First-principles data

[r²SCAN] Al2 Mg1 Se4 [I-42m] (remark: doubtful): hole effective mass mh* harmonically averaged over directions = 1.053 m0